Simulation summary

## the reaction MoF6* → MoF5* + F* on Mo(110) precovered with 5.3 H per nm², 1.12 nm² cell
harmonic transition-state theory on r²SCAN+rVV10//rev-vdW-DF2 results
remark: the same calculation in rev-vdW-DF2 missed its lab check on clean surfaces' barriers; DFT didn't follow the whole path; the saddle is mainly another motion than the bond's breaking; may be too fast, as any rise to the separated fragments isn't counted; further bonds break past the saddle
log10 of the forward rate constant in s⁻¹ at 200 °C: 7.7
log10 of the forward rate constant in s⁻¹ at 300 °C: 8.5
log10 of the forward rate constant in s⁻¹ at 400 °C: 9.0

## the reaction acac* + O* → CH3C(O)CC(CH3)O* + OH* on Ir(111), acac: acetylacetonate
harmonic transition-state theory on rev-vdW-DF2 results
remark: this method missed its lab check on barriers
log10 of the site-normalized forward rate constant in s⁻¹ at unit coverages, 200 °C: 5.7
log10 of the site-normalized forward rate constant in s⁻¹ at unit coverages, 300 °C: 7.0
log10 of the site-normalized forward rate constant in s⁻¹ at unit coverages, 400 °C: 8.0
log10(k$_{rev}$/s⁻¹) at 300 °C, per site at unit coverages: 5.0

## conversion of TiI$_2$* and H* to TiI* and HI* on the Si-terminated (210) facet of TiSi (unit cell with b < c < a)
harmonic transition-state theory on r²SCAN+rVV10//rev-vdW-DF2 results
remark: the same calculation in rev-vdW-DF2 missed its lab check on barriers; no saddle, and the path may rise further
log10 of the site-normalized forward rate constant in s⁻¹ at unit coverages, 200 °C: -9.3
log10 of the site-normalized forward rate constant in s⁻¹ at unit coverages, 300 °C: -5.3
log10 of the site-normalized forward rate constant in s⁻¹ at unit coverages, 400 °C: -2.4
log10(k$_{rev}$/s⁻¹) at 300 °C, per site at unit coverages: 11.9

## reaction H$_2$* + O* → OH* + H* on Ru(10-11)
harmonic transition-state theory on optB88-vdW//rev-vdW-DF2 results
remark: the same calculation in rev-vdW-DF2 missed its lab check on barriers
log10 of the site-normalized forward rate constant in s⁻¹ at unit coverages, 200 °C: 2.4
log10 of the site-normalized forward rate constant in s⁻¹ at unit coverages, 300 °C: 4.1
log10 of the site-normalized forward rate constant in s⁻¹ at unit coverages, 400 °C: 5.4
log10(k$_{rev}$/s⁻¹) at 300 °C, per site at unit coverages: 3.7

## the reaction Mo(HF)NF2* → MoNF2* + HF* on Mo/N-terminated β-Mo2N(001)
harmonic transition-state theory on optB88-vdW//rev-vdW-DF2 results
remark: the same calculation in rev-vdW-DF2 missed its lab check on barriers
log10 of the forward rate constant in s⁻¹ at 200 °C: 9.5
log10 of the forward rate constant in s⁻¹ at 300 °C: 10.1
log10 of the forward rate constant in s⁻¹ at 400 °C: 10.6

## the reaction Ni(dmap)2* → Ni(dmap)* + dmap* on Ni/Si-terminated NiSi(111), dmap: 1-dimethylamino-2-propoxide
harmonic transition-state theory on r²SCAN+rVV10//rev-vdW-DF2 results
remark: the same calculation in rev-vdW-DF2 missed its lab check on barriers; the surface itself rearranges; DFT didn't follow the whole path
log10 of the forward rate constant in s⁻¹ at 200 °C: 7.7
log10 of the forward rate constant in s⁻¹ at 300 °C: 8.7
log10 of the forward rate constant in s⁻¹ at 400 °C: 9.4
log10(k$_{rev}$/s⁻¹) at 300 °C, per site at unit coverages: -19.6
common logarithm of the reaction probability per molecule striking the surface from the gas at 300 °C: 0.0

## the reaction TiHCl* → TiH* + Cl* on N/Ti-terminated TiN(100)
harmonic transition-state theory on RPBE//rev-vdW-DF2 results
log10 of the forward rate constant in s⁻¹ at 200 °C: -3.7
log10 of the forward rate constant in s⁻¹ at 300 °C: -0.9
log10 of the forward rate constant in s⁻¹ at 400 °C: 1.2
log10(k$_{rev}$/s⁻¹) at 300 °C, per site at unit coverages: 11.2

## CHCHCHCHCHC dissociation into CHCHCHCHC and CH on the Al-terminated (110) surface of γ-TiAl
harmonic transition-state theory on r²SCAN+rVV10//rev-vdW-DF2 results
remark: the same calculation in rev-vdW-DF2 missed its lab check on barriers; the slab's lower magnetic state isn't used
log10 of the forward rate constant in s⁻¹ at 200 °C: 6.5
log10 of the forward rate constant in s⁻¹ at 300 °C: 7.6
log10 of the forward rate constant in s⁻¹ at 400 °C: 8.4
log10(k$_{rev}$/s⁻¹) at 300 °C, per site at unit coverages: -1.5

## breakup of surface-bound SiCl$_3$OCH(CH$_3$)$_2$ into surface-bound SiCl$_2$OCH(CH$_3$)$_2$ and Cl fragments on (021)-oriented, Si-terminated C49 TiSi$_2$ (crystal axes chosen so that a < c < b)
harmonic transition-state theory on rev-vdW-DF2 results
remark: this method missed its lab check on barriers; the saddle is mainly another motion than the bond's breaking
log10 of the forward rate constant in s⁻¹ at 200 °C: 5.5
log10 of the forward rate constant in s⁻¹ at 300 °C: 6.6
log10 of the forward rate constant in s⁻¹ at 400 °C: 7.4
log10(k$_{rev}$/s⁻¹) at 300 °C, per site at unit coverages: -2.4
common logarithm of the reaction probability per molecule striking the surface from the gas at 300 °C: -6.1

## elementary step HN(CH$_3$)$_2$* + * → CH$_3$NHCH$_2$* + H* on Rh(111)
harmonic transition-state theory on r²SCAN+rVV10//rev-vdW-DF2 results
remark: the same calculation in rev-vdW-DF2 missed its lab check on barriers; the slab's lower magnetic state isn't used
log10 of the forward rate constant in s⁻¹ at 200 °C: 6.8
log10 of the forward rate constant in s⁻¹ at 300 °C: 7.8
log10 of the forward rate constant in s⁻¹ at 400 °C: 8.5
log10(k$_{rev}$/s⁻¹) at 300 °C, per site at unit coverages: 5.2
common logarithm of the reaction probability per molecule striking the surface from the gas at 300 °C: 0.0

## *SiCl$_2$N(CH$_3$)$_2$ → *N(CH$_3$)$_2$ + *SiCl$_2$ on the Si-terminated (10-12) facet of NbSi$_2$
harmonic transition-state theory on optB88-vdW//rev-vdW-DF2 results
remark: the same calculation in rev-vdW-DF2 missed its lab check on barriers
log10 of the forward rate constant in s⁻¹ at 200 °C: 7.8
log10 of the forward rate constant in s⁻¹ at 300 °C: 8.9
log10 of the forward rate constant in s⁻¹ at 400 °C: 9.6
log10(k$_{rev}$/s⁻¹) at 300 °C, per site at unit coverages: 9.6

## CH$_3$C(CH$_2$)CH$_3$(ads) → CH$_3$C(CH)CH$_3$(ads) + H(ads) on hexagonal MoSi$_2$(10-11) (Si termination)
harmonic transition-state theory on optB88-vdW//rev-vdW-DF2 results
remark: the same calculation in rev-vdW-DF2 missed its lab check on barriers
log10 of the forward rate constant in s⁻¹ at 200 °C: 6.1
log10 of the forward rate constant in s⁻¹ at 300 °C: 7.2
log10 of the forward rate constant in s⁻¹ at 400 °C: 8.1
log10(k$_{rev}$/s⁻¹) at 300 °C, per site at unit coverages: 7.5
common logarithm of the reaction probability per molecule striking the surface from the gas at 300 °C: -0.2

## loss of one H atom from adsorbed CH$_2$CH to the surface, forming C$_2$H$_2$* and H*, on Si-terminated Mo$_5$Si$_3$(110)
harmonic transition-state theory on optB88-vdW//rev-vdW-DF2 results
remark: the same calculation in rev-vdW-DF2 missed its lab check on barriers; the barrier may be too low, as DFT didn't follow the whole path
log10 of the forward rate constant in s⁻¹ at 200 °C: 5.6
log10 of the forward rate constant in s⁻¹ at 300 °C: 6.9
log10 of the forward rate constant in s⁻¹ at 400 °C: 7.7
log10(k$_{rev}$/s⁻¹) at 300 °C, per site at unit coverages: 3.4

## reaction Ta(N(CH3)2)3N* → Ta(N(CH3)2)2N* + N(CH3)2* on N-terminated ε-TaN(10-11)
harmonic transition-state theory on optB88-vdW//rev-vdW-DF2 results
remark: the same calculation in rev-vdW-DF2 missed its lab check on barriers
log10 of the forward rate constant in s⁻¹ at 200 °C: 8.7
log10 of the forward rate constant in s⁻¹ at 300 °C: 9.2
log10 of the forward rate constant in s⁻¹ at 400 °C: 9.6
log10(k$_{rev}$/s⁻¹) at 300 °C, per site at unit coverages: 0.5